Computed values

TiSnPtS6 (R3), sheet, 2 layers | HSEsol | mean electron mass: 0.96 m_e
Al₂SiSe (I4̄2d, #122) | r²SCAN-L | mean electron mass: 0.38 m_e
NaLiAg₄Cl₆ (Cmmm, #65) | DFT-PBEsol | mean electron mass: 0.30 m_e
RhTeBr (P21/m) | r²SCAN+D3(BJ) | mean electron mass: 0.35 m_e
MgCu₂SiTe₂S₂ (Pmn2₁, #31) | DFT-PBEsol | mean electron mass: 0.20 m_e
ZrSnS₃Se (Pmn2₁, #31) | rMS-RPBEl | mean electron mass: 0.53 m_e
CuAg₃Ga₂Al₂Te₈ (C2, #5) | DFT-r2SCAN | mean electron mass: 0.09 m_e
K₂Li₂ThS₄ (C2/m, #12) | HISS (remark: doubtful) | mean electron mass: 0.76 m_e
Cd3Zn3S2TeSe3 (Pm) | DFT-PBEsol | mean electron mass: 0.08 m_e
SrPb2Se3 (Immm) | DFT-PBEsol (remark: doubtful) | mean electron mass: 0.19 m_e
PbGe₃STe₃ (Cm, #8) | DFT-r2SCAN (remark: doubtful: it relaxed to a cell whose proportions differ from the given one's by over 8%) | mean electron mass: 0.22 m_e
Lu2S2Te (Immm) | DFT-PBEsol (remark: doubtful) | mean electron mass: 0.56 m_e
Sr₂PbF₆ (Immm, #71) | DFT-r2SCAN | mean electron mass: 0.85 m_e
GaAl₄N₅ (I4̄, #82) | DFT-r2SCAN (remark: doubtful) | mean electron mass: 0.38 m_e
Al4InGaP4As2 (Cm) | MVS (remark: doubtful) | mean electron mass: 0.33 m_e
MgOsO₄ (Cmmm, #65) | HSE12+SOC (remark: doubtful) | mean electron mass: 6.37 m_e
Hf₃Zr₃S₂Se₁₀ (Cm, #8) | r²SCAN+D3(BJ) (remark: doubtful) | mean electron mass: 0.52 m_e
GeBi2S4 (R-3m), sheet, 2 layers | HLE17 | mean electron mass: 0.21 m_e
BSe (R3m, #160) | HISS | mean electron mass: 0.35 m_e
Al₂TeSe₄ (I4/m, #87) | DFT-PBEsol (remark: doubtful) | mean electron mass: 0.25 m_e
α-ZrNCl (Pmmn), sheet, 2 layers | DFT (LDA) | mean electron mass: 0.32 m_e
W₃Mo₂S₅Se₅ (Cm, #8), 2D sheet, 1-layer | HISS | mean electron mass: 0.34 m_e
Ba₂SrSi₃O₉ (R3̄m, #166) | DFT-HSE06 | mean electron mass: 0.41 m_e
Cu₂HfS₃ (P2₁/m, #11) | optB88-vdW (remark: doubtful) | mean electron mass: 0.99 m_e